First-principles data

Sr<sub>2</sub>Cu<sub>3</sub>Si<sub>2</sub> (C2/m) by r2SCAN meta-GGA -> resistivity–mean free path product along the worst axis 28.4 ×10⁻¹⁶ Ω m²
Fe<sub>3</sub>OF<sub>5</sub> (Pmn2<sub>1</sub>) by r²SCAN+U shifted to the HSE06 gap -> long-wavelength limit of the optical refractive index n<sub>∞</sub> 1.75, electronic contribution to the dielectric constant 3.07, real refractive index (589 nm) 1.83, long-wavelength birefringence 0.134, Δn(589 nm) 0.220, threshold energy for direct absorption of 1 per micrometer 2.69 eV
W<sub>2</sub>O<sub>2</sub>Te<sub>3</sub>Se<sub>4</sub>Cl<sub>8</sub> (Cc) by r²SCAN+U+rVV10 -> band-gap shift per unit pressure -211 meV/GPa, calculated hydrostatic deformation potential of the gap (dE_g/dlnV) 4.20 eV, calculated dE_g^dir/d ln V 4.21 eV, log-log slope of magnetic moment versus volume 0.10, K 19.9 GPa
NiZn<sub>5</sub> (P-62m) by r2SCAN meta-GGA -> imaginary dielectric function ε<sub>2</sub> (interband only) at 3 eV 17, imaginary dielectric function ε<sub>2</sub> (interband only) at 5 eV 6.4
LiRuSn4 (I4/mcm) by r2SCAN meta-GGA -> formation enthalpy -0.23 eV atom⁻¹
Pb2O3 (R-3c) by r2SCAN meta-GGA -> electron density-of-states effective mass 4.0 m_e, N<sub>C</sub> (300 K) 2e+20 cm^-3, E<sub>CB2</sub> − E<sub>CB1</sub> 3.29 eV, hole effective mass 1.6 m_e, hole DOS mass m<sub>dh</sub> 5.9 m_e, N<sub>v</sub> at 300 K 3.6e+20 cm^-3
YMgPtZn (F-43m) by r2SCAN meta-GGA -> average Bader volume of Y 14.7 Å3, average Bader volume of Mg 6.3 Å3, average Bader volume of Pt 33.0 Å3, average Bader volume of Zn 22.3 Å3
Na<sub>2</sub>Sc<sub>2</sub>TiS<sub>6</sub> (C2/m) by r2SCAN meta-GGA -> average Bader charge of Na 0.87 e, average Bader charge of Sc 1.87 e, average Bader charge of Ti 1.92 e, average Bader charge of S -1.23 e
Mo4Rh5Zn (P4/mmm) by r2SCAN meta-GGA -> real part of the dielectric constant at a wavelength of 633 nm -3.0, imaginary part of the dielectric constant at a wavelength of 633 nm 41
ZrTi<sub>2</sub>Ni<sub>4</sub>P<sub>4</sub> (Pm) by r2SCAN meta-GGA -> cell volume per atom 13.7 Å3/atom
CsTl<sub>2</sub>SeF (P2<sub>1</sub>/m) by r²SCAN+rVV10 -> effective mass of holes in the b direction 0.29 m_e, effective hole mass parallel to a 0.38 m_e, hole effective mass perpendicular to the ab plane 11 m_e
YRuSn (P4/nmm) by r2SCAN meta-GGA (remark: metallic, and in good metals electrons carry most of the heat) -> Pugh's ratio B/G 2.15, longitudinal elastic wave velocity (v<sub>l</sub>) 4.39 km s⁻¹, shear sound velocity 2.35 km s⁻¹, Debye-averaged speed of sound 2.62 km s⁻¹, Debye characteristic temperature 276 K, lower limit of lattice thermal conductivity 0.63 W/(m·K)
Zr<sub>2</sub>TiNi<sub>3</sub>PdAs<sub>4</sub> (Pm) by r2SCAN meta-GGA -> resistivity–mean free path product along the worst axis 234 ×10⁻¹⁶ Ω m²
D022 TaAl<sub>3</sub> by r2SCAN meta-GGA -> resistivity–mean free path product along the worst axis 63.3 ×10⁻¹⁶ Ω m²
TiVC (Pnma) by r2SCAN meta-GGA -> average Bader charge of Ti 1.30 e, average Bader charge of V 0.65 e, average Bader charge of C -1.95 e
Gd3Mg3CuIn2 (P-62m) by r2SCAN meta-GGA -> indium 5s occupation number per atom 1.3, occupied In 5s band centre relative to E<sub>F</sub> -5.56 eV, indium 5p occupation number per atom 2.9, occupied In 5p band centre relative to E<sub>F</sub> -1.50 eV